We ran r2SCAN on trigonal Ti2CS2 (P-3m1, No. 164) and found that its modulus of rigidity (G) is 27 GPa and its Young's modulus is 69 GPa.
When rhombohedral CaThB4C2 (R-3m, No. 166) is calculated with r2SCAN, the incompressibility is 138 GPa.